DFT results

Within HSE06 on r2SCAN geometries, a Zn atom (bonded to 4 O; 3.44 Å from the defect) at an O vacancy (charge +2; the missing O was bonded to 2 In and 1 Ga; nearest metals In at 2.5 Å, In at 2.6 Å, Ga at 2.6 Å, Ga at 3.2 Å and Zn at 3.2 Å) in amorphous InGaZnO4 generated with a cooling rate of 3 K/ps (remark: such values missed their lab check; a learned potential made the glass) is found to have a quadrupole coupling C_Q of ⁶⁷Zn of 20.4 MHz.